First-principles data

At the DFT (r2SCAN) level, β-O2Pb shows a length of lattice vector a of 4.999 Å and a c-axis lattice parameter of 3.413 Å. As measured, it has a = 4.946, c = 3.379 Å (rutile).